| Crystal | Symmetry | Method | Refractive index at 589 nm (nearly perpendicular to the bc plane) | Refractive index at 589 nm (along b) | Refractive index at 589 nm (at 4° from c) |
|---|---|---|---|---|---|
| monoclinic Hg₂ReBr₈ | C2/m, #12 | r²SCAN+rVV10 shifted to the HSE06 gap | 2.42 | 2.46 | 2.65 |